Calculated properties

At the RPBE//rev-vdW-DF2 level, CH* on Co/Si-terminated CoSi(100) (1.17 nm² cell) (remark: not checked against measurements; lies above a mixture of thinner and denser layers in rev-vdW-DF2) shows an E$_{form}$ per adsorbate (mean, 8.5 nm⁻², reference states CH$_{4}$(g), H$_{2}$(g)) of 2.27 eV.

At the transition-state theory on HSE06-D3(BJ)//r2SCAN+rVV10 level, the reaction [C2H3O2]* + Hf(OtBu)4 → OtBu* + [C2H3O2]Hf(OtBu)3* (Hf(OtBu)4 = tetrakis(tert-butoxo)hafnium) at a full inhibitor layer of acetic acid (bound by AcOH + OH* → C2H3O2* + H2O; 6.7 per nm²) on amorphous HfO$_{2}$ with 6.7 OH per 100 Å² of surface (1.19 nm² cell, gas at 10 Pa) (remark: not checked against measurements; crowded by its periodic images; from a constrained structure, not a true saddle; one patch of a glass that a learned potential made; other bonds change too; with estimated vibrations) shows an Arrhenius activation energy E$_{a}$ with the adsorbed state as initial state, T = 250 °C of 2.37 eV, a log10 of the rate constant from the adsorbed state in s⁻¹ at 250 °C of -9.7 and a log10 of the forward rate per site in s⁻¹ at 250 °C, ignoring the reverse reaction of -18.7.

At the HSE level, F on a lattice site ($\mathrm{F_{Ge}}$) in Ge-I shows a closest fluorine–germanium distance, charge state +1 of 1.82 angstrom, a magnitude of the F displacement from its lattice site for defect charge +1 of 0.82 angstrom, a closest fluorine–germanium distance, charge state 0 of 1.84 angstrom, a magnitude of the F displacement from its lattice site for defect charge 0 of 1.12 angstrom, a closest fluorine–germanium distance, charge state -1 of 2.03 angstrom and a magnitude of the F displacement from its lattice site for defect charge -1 of 1.36 angstrom.

At the r2SCAN + spin-orbit coupling level, hexagonal Rh$_{3}$LaSi$_{2}$ (space group P6/mmm, no. 191) (r2SCAN structure) shows a resistivity–mean free path product for transport along a, constant-λ approximation of 41.5 ×10⁻¹⁶ Ω m², a ρ₀λ product along c (constant mean free path approximation) of 8.32 ×10⁻¹⁶ Ω m² and a resistivity times electron mean free path (same λ for all states, from the directional mean of the conductivity) of 17.8 ×10⁻¹⁶ Ω m².

At the GGA-PBEsol level, a Ru–vacancy defect pair ($\mathrm{Ru_{Ni}}$–$\mathrm{V_{Ni}}$) in MnP-type NiSi (in the lowest form on its migration path) (remark: a rival form or path lies close; not checked against measurements) shows a lowest principal value of the force dipole tensor (positive when it dilates the crystal) of -2.5 eV, an intermediate eigenvalue of the elastic dipole tensor (positive for lattice expansion) of 0.4 eV and a P$_{1}$ (elastic dipole principal values ordered P$_{1}$ ≥ P$_{2}$ ≥ P$_{3}$, positive for dilatation of the crystal) of 2.8 eV.

At the HSE06 ΔSCF on r2SCAN+rVV10 geometries level, a Hf atom (in H7HfIN3Si; bonded to 3 N, and to 4 N of the surface) of the adsorbed product of the step Hf-N-H* + SiH2I2 → Hf-N-SiH2I* + HI (earlier: HfCl4 binds at N-H and loses Cl as HCl, then NH3 replaces the grafted group's Cl with NH2, releasing HCl (three times)) on β-Si$_{3}$N$_{4}$(0001) slab terminated by 6.0 NH$_{2}$ and 6.0 NH per square nanometer of surface (coverage 0.67 per nm²) (remark: not checked against measurements; the product may have lower forms; less sure for a transition metal in a compound) shows a Hf 4f7/2 XPS peak shift in binding energy, referenced to Hf with 4 bonded Cl neighbours in HfCl$_{4}$ vapour of -4.96 eV.

According to scalar-relativistic r2SCAN, an isolated B⁰–Kr⁰ atom pair (lowest electronic state found, positive if the Kr end is positive) has a net electric dipole at a pair distance of 0.4 Å of -1.05 D, a net electric dipole at a pair distance of 0.45 Å of -0.99 D, a net electric dipole at a pair distance of 0.5 Å of -0.96 D, a net electric dipole at a pair distance of 0.6 Å of -0.78 D, a net electric dipole at a pair distance of 0.7 Å of -0.62 D and a net electric dipole at a pair distance of 0.8 Å of 3.10 D.

At the ωB97M-V//ωB97X-D3(BJ) level, gaseous YCl2(OEt) (name: dichloro(ethoxo)yttrium) shows an O 2p character of the vertically ionized orbital of 62 %, a H 1s character of the vertically ionized orbital of 16 %, a Cl 3p character of the vertically ionized orbital of 10 %, a C 2p character of the vertically ionized orbital of 8 % and a root-mean-square orbital radius r$_{rms}$ of the electron removed by vertical ionization of 1.8 angstrom.

At the HSE06 (relaxed in HSE06) + transition-state theory with r2SCAN prefactors level, an O vacancy in amorphous InGaZnO4 (168-atom sample no. 7) (remark: a learned potential made the glass; not checked against measurements; corrected for the glass's own relaxation) shows a defect diffusivity at 100 °C in charge state +2, as log10(D in cm²/s) of -20.3, a defect diffusivity at 200 °C in charge state +2, as log10(D in cm²/s) of -16.1, a defect diffusivity at 300 °C in charge state +2, as log10(D in cm²/s) of -13.4 and a defect diffusivity at 400 °C in charge state +2, as log10(D in cm²/s) of -11.5.

According to PBE0-D3(BJ)//ωB97X-D3(BJ), the process SnH$_{2}$(C$_{2}$H$_{4}$)(g) + e⁻ → SnH(C$_{2}$H$_{4}$)(g) + H⁺(g) + 2e⁻ (remark: not checked against measurements) has an E$_{th}$ (thermochemical, 0 K) of 16.10 eV.

According to r²SCAN, Au on Al's site in wurtzite AlN (space group P63mc) (in its lowest form at each charge) (remark: not checked against measurements) has a (0/1-) acceptor level above the valence band of 1.59 eV, a rate of change with pressure of E$_{T}$ − E$_{V}$ for the (0/-1) level of 6 meV/GPa and a shift per unit pressure of the (0/-1) trap depth measured from the conduction band edge, E$_{C}$ − E$_{T}$ of 36 meV/GPa.

At the LAK + Boltzmann transport with a constant mean free path level, tetragonal InCuPt$_{2}$ (space group P4/mmm, no. 123) (r2SCAN structure) (remark: the same calculation in r2SCAN missed its lab check) shows a n$_{H}$(295 K) from the magnitude of the mean Hall coefficient of 1.76 ×10²² cm⁻³ and a Hall-effect mobility at 295 K per nm of carrier mean free path of 2.39 cm² V⁻¹ s⁻¹.